CsInBr3 in Fm-3m, (110) surface, 12.1 Å film / hybrid DFT (HSE06) / ionization potential (IP): 5.78 eV
tetragonal Mg2Sc2Pd in I4/mmm, tetragonal, (110) facet, 6.9 Å thick / optB88-vdW (remark: doubtful) / DOS near EF (about ±0.2 eV): 0.927 states/eV per atom
trigonal Hf6FeSe2 in P31m, trigonal, neutral Hf vacancy (V(Hf)) (14-fold site), supercell of 27 atoms / DFT (r2SCAN) / maximum host-atom displacement: 0.266 Å
orthorhombic Cu2FeSiSe4 in Fmm2, orthorhombic, Al-on-Si substitution (Al(Si)), on 1 of 4 sublattice sites / PET-OMat-S (machine-learned potential) / substitutional energy: -1.25 eV
cubic ZrRuNiIn in F-43m, cubic, Sc-on-Zr substitution (Sc(Zr)), on 1 of 8 sublattice sites / DFT (r2SCAN) / DOS near EF (about ±0.4 eV): 0.619 states/eV per atom
monoclinic Y3Ag2Si4 in C2/m, monoclinic, neutral Ag vacancy (V(Ag)), supercell of 27 atoms / DFT-PBEsol / DOS near EF (about ±0.4 eV): 0.400 states/eV per atom
tetragonal HfNi2Si2 in I4/mmm, tetragonal, (100) facet, 5.6 Å thick / PET-OMat-S (machine-learned potential) / specific surface energy: 2.08 J m⁻²
tetragonal Zr2TiGe2 in P4/mbm, tetragonal, neutral Ti vacancy (V(Ti)), supercell of 30 atoms / DFT (r2SCAN) / DOS near EF (about ±0.4 eV): 0.725 states/eV per atom
ReCl2Br2 in Immm, neutral Cl-on-Br antisite (site 1 of 2), 30-atom cell / r2SCAN+D3(BJ) / cell spin magnetic moment: 0.000 Bohr magnetons / largest atomic spin magnetic moment: 1.210 Bohr magnetons
ZnCdHgS3 in Cc / hybrid DFT (HSE06) / elastic-constant Debye temperature TD: 235.0 K
Hg3STe2 in C2, I substituting for Te, 1 in 8 / hybrid DFT (HSE06) (remark: doubtful: it includes the strain energy of another functional's geometry) / substitutional energy: 0.56 eV
monoclinic Mn2Cr3WB8 in C2, monoclinic / BEEF-vdW (remark: doubtful: it includes the strain energy of another functional's geometry) / E_mix (ref. MnCr2B4 and MnW2B4, both Immm): 7.310 meV/atom
tetragonal Hf2PdNi3Al2 in P-4m2, tetragonal, Fe-on-Ni substitution (Fe(Ni)) (site 2 of 3), on 1 of 12 sublattice sites / hybrid DFT (HSE06) / DOS near EF (about ±0.4 eV): 0.424 states/eV per atom
hexagonal Nb2Co3Sn in P63/mmc, hexagonal / hybrid DFT (HSE06) / calculated E_gap: 0.00 eV
tetragonal Zr4GaCo in I422, tetragonal / DFT (r2SCAN) (remark: doubtful: the cell and its end members may not have kept one structure) / E_mix (ref. Zr2Co and Zr2Ga, both I4/mcm): 59.28 meV/atom
rhombohedral Sn2O3 in R-3, rhombohedral / rVV10 / mean atomic volume: 17.3 Å3/atom